Calculated properties

*HfI$_4$ + *H → *HfI$_3$ + *HI over Si-terminated HfSi(210) (cell axes b < c < a) by optB88-vdW//rev-vdW-DF2 (remark: the same calculation in rev-vdW-DF2 missed its lab check) => activation barrier from the separately adsorbed reactants 1.99 eV
ALD surface step N$_2$H$_4$* + F* → NH$_2$NH* + HF* on Ru(0001) with 11.8 nm⁻² of preadsorbed F, slab cell with a surface area of 1.02 nm² by optB88-vdW//rev-vdW-DF2 (remark: the same calculation in rev-vdW-DF2 missed its lab check on clean surfaces' barriers) => activation barrier from the separately adsorbed reactants 1.08 eV
the reaction Ir(EtCp)(chd)* + O* → Ir(chd)* + cyclo[C(CH2CH3)(O)CHCHCHCH]* on Ir(111) precovered with 7.4 O per nm², 1.61 nm² cell, chd: 1,3-cyclohexadiene by rev-vdW-DF2 (remark: this method missed its lab check on clean surfaces' barriers; includes a transfer of charge that depends on the cell, and is probably overstated; an adsorbed state may be short-lived; the path may rise further; only an estimate, as no saddle converged) => activation barrier from the separately adsorbed reactants 1.60 eV
reaction Al(CH3CH(CH2)CH3)3F* + ZrF3* → Al(CH3CH(CH2)CH3)2F* + Zr(CH3CH(CH2)CH3)F3* on Al-terminated D023-ZrAl3(110) by RPBE//rev-vdW-DF2 (remark: the barrier may be too low, as DFT didn't follow the whole path) => activation barrier from the separately adsorbed reactants 0.80 eV
reaction CHC(O)CHCO* + O* → CC(O)CHCO* + OH* on the Rh(100) surface by r2SCAN+rVV10//rev-vdW-DF2 (remark: the same calculation in rev-vdW-DF2 missed its lab check) => activation barrier from the separately adsorbed reactants 1.06 eV
reaction between surface-bound RuCl4 and Al that leaves RuCl3 and AlCl adsorbed on a RuAl(110) surface terminated by both aluminum and ruthenium by r2SCAN+rVV10//rev-vdW-DF2 (remark: the same calculation in rev-vdW-DF2 missed its lab check; the slab's lower magnetic state isn't used) => activation barrier from the separately adsorbed reactants 0.66 eV
H$_2$* + I* → HI* + H* step on the mixed Mo/Si-terminated tetragonal MoSi$_2$ (110) surface by optB88-vdW//rev-vdW-DF2 (remark: the same calculation in rev-vdW-DF2 missed its lab check) => activation barrier from the separately adsorbed reactants 1.35 eV
NbF$_5$* + Si* → NbF$_4$* + SiF* at the Si-terminated (10$\bar{1}$2) facet of NbSi$_2$ with 13.7 Si per nm² already preadsorbed, slab cell with a surface area of 1.53 nm² by r2SCAN+rVV10//rev-vdW-DF2 (remark: the same calculation in rev-vdW-DF2 missed its lab check on clean surfaces' barriers; a ligand has nearly left the adsorbed molecule; the surface itself rearranges; the layer has a lower arrangement that the search missed) => activation barrier from the separately adsorbed reactants 0.81 eV
the reaction WBr5* + AlH2* → WBr4* + AlH2Br* on W(110) by optB88-vdW//rev-vdW-DF2 (remark: the same calculation in rev-vdW-DF2 missed its lab check; the path may rise further; a much lower path may exist; only an estimate, as no saddle converged; further bonds break past the saddle) => activation barrier from the separately adsorbed reactants 3.50 eV
ALD surface step Si$_2$H$_6$* + F* → SiH$_3$SiH$_2$* + HF* on Mo(110) with 7.1 nm⁻² of preadsorbed F, slab cell with a surface area of 1.12 nm² by rev-vdW-DF2 (remark: this method missed its lab check on clean surfaces' barriers; the layer rearranges into a higher form than its reference, and a lower one may exist; an adsorbate has partly split; an adsorbed state may be short-lived; it may split as it lands; the barrier may be far too high, as the path may not begin at the reactant's lowest pose) => activation barrier from the separately adsorbed reactants 2.63 eV
MoO$_2$Cl$_2$* + Si* → MoO$_2$Cl* + SiCl* at the Si-terminated (110) facet of Mo$_3$Si with 8.9 Si per nm² already preadsorbed, slab cell with a surface area of 1.35 nm² by r2SCAN+rVV10//rev-vdW-DF2 (remark: the same calculation in rev-vdW-DF2 missed its lab check on clean surfaces' barriers; an adsorbed state may be short-lived; the surface itself rearranges; the layer rearranges into a higher form than its reference, and a lower one may exist; a lower path, on which other bonds change too, may exist; further bonds break past the saddle) => activation barrier from the separately adsorbed reactants 0.87 eV
reaction Ti(Cp)* + H* → Ti* + CpH* on Si/Ti-terminated C54-TiSi2(131) (axes a < b < c) by optB88-vdW//rev-vdW-DF2 (remark: the same calculation in rev-vdW-DF2 missed its lab check; only an estimate, as no saddle converged) => activation barrier from the separately adsorbed reactants 2.50 eV
reaction Hf(N(CH3)2)2CpN* + H* → Hf(N(CH3)2)CpN* + HN(CH3)2* on Hf/N-terminated HfN(100) by optB88-vdW//rev-vdW-DF2 (remark: the same calculation in rev-vdW-DF2 missed its lab check; a much lower path may exist) => activation barrier from the separately adsorbed reactants 2.15 eV
reaction Ni(acac)2* + H* → Ni(acac)* + Hacac* on Ni/Si-terminated NiSi(010) (axes b < a < c), Hacac: acetylacetone (enol), acac: acetylacetonate by optB88-vdW//rev-vdW-DF2 (remark: the same calculation in rev-vdW-DF2 missed its lab check; the surface itself rearranges; a lower minimum lies just before the saddle; only an estimate, as no saddle converged) => activation barrier from the separately adsorbed reactants 1.22 eV
the reaction RuCl4* + Si* → RuCl3* + SiCl* on Ru/Si-terminated CsCl-type RuSi(110) precovered with 14.4 Si per nm², 0.97 nm² cell by rev-vdW-DF2 (remark: this method missed its lab check on clean surfaces' barriers; the surface itself rearranges; an adsorbed state may be short-lived; only an estimate, as no saddle converged) => activation barrier from the separately adsorbed reactants 2.95 eV
reaction of adsorbed Ni(CH$_2$CHCH$_2$)$_2$ with adsorbed H to form adsorbed Ni(CH$_2$CHCH$_2$) and adsorbed CH$_3$CHCH$_2$ on the Al-terminated (10$\bar{1}$1) facet of Ni$_2$Al$_3$ by RPBE//rev-vdW-DF2 (remark: a lower path, on which other bonds change too, may exist; an earlier saddle may be higher) => activation barrier from the separately adsorbed reactants 1.34 eV
reaction TiF$_4$* + H* → TiF$_3$* + HF* on the Si/Ti-terminated Ti$_5$Si$_3$(0001) surface by rev-vdW-DF2 (remark: this method missed its lab check; the program warned about an electronic state) => activation barrier from the separately adsorbed reactants 2.83 eV
reaction CH$_2$CHCH* + O* → CHCHCH* + OH* on the Pt(111) surface by RPBE//rev-vdW-DF2 => activation barrier from the separately adsorbed reactants 1.22 eV
the reaction MoCp2* + H* → Mo(Cp)* + CpH* on Si-terminated Mo5Si3(110) by rev-vdW-DF2 (remark: this method missed its lab check; the saddle is only one stage's, and another may be higher; the barrier may be far too high, as the path may not begin at the reactant's lowest pose; DFT didn't follow the whole path; the saddle is mainly another motion than the bond's breaking) => activation barrier from the separately adsorbed reactants 2.03 eV
reaction H2* + I* → HI* + H* on Al/Cu-terminated η2-CuAl(001) (axes b < c < a) by optB88-vdW//rev-vdW-DF2 (remark: the same calculation in rev-vdW-DF2 missed its lab check) => activation barrier from the separately adsorbed reactants 1.40 eV
the reaction Me-amd* + HCOOH* → HMe-amd* + HCOO* on Co(0001), HMe-amd: N,N'-dimethylacetamidine, Me-amd: N,N'-dimethylacetamidinate by r2SCAN+rVV10//rev-vdW-DF2 (remark: the same calculation in rev-vdW-DF2 missed its lab check) => activation barrier from the separately adsorbed reactants 0.37 eV
reaction ScBr3* + Si* → ScBr2* + SiBr* on Sc/Si-terminated ScSi(010) (axes c < a < b) by rev-vdW-DF2 (remark: this method missed its lab check) => activation barrier from the separately adsorbed reactants 1.71 eV
the reaction Al(N(CH3)2)3* + CoCl2* → Al(N(CH3)2)3Cl* + CoCl* on Al/Co-terminated CoAl(110) by RPBE//rev-vdW-DF2 (remark: the program warned about an electronic state; the barrier may be far too high, as the path may not begin at the reactant's lowest pose) => activation barrier from the separately adsorbed reactants 0.72 eV